{"formula": "IrRhZnGa", "sg": "F-43m", "case": "+1.5% biaxial strain in the (110) plane", "xc": "optB86b-vdW", "DOS within ~0.2 eV of EF [states/eV per atom]": 0.263, "mean Fermi velocity ⟨vF⟩ [10⁵ m/s]": 8.583, "elastic strain energy [meV/atom]": 6.343, "mean biaxial stress (tension positive) [GPa]": 5.048}